Simulation summary

compound	space group	system	theory	work function [eV]
AlCo3Hf2(10-10)	P63/mmc, #194	4.3 Å film	PBEsol	3.8
TiRu5Si4	P4/mmm	(101) surface, 8.6 Å film	r2SCAN+D3(BJ)-ATM	4.3